Simulation summary

Compound, System, Functional, Remark, Energetically favoured charge state with EF at the top of the InAs valence band [e], Stable charge q at the InAs conduction-band edge Fermi level position [e]
O vacancy with added H near the Al2O3/In-terminated InAs(001) interface, "0.4 Å into the amorphous Al2O3 from interface 1, the upper cation-terminated (001) face of InAs against Al2O3", HSE, one site in one model; shallow levels aren't counted; the passivant doesn't stay bonded at the defect; includes a wider rearrangement of the stack; its depth differs with its charge, 3, 1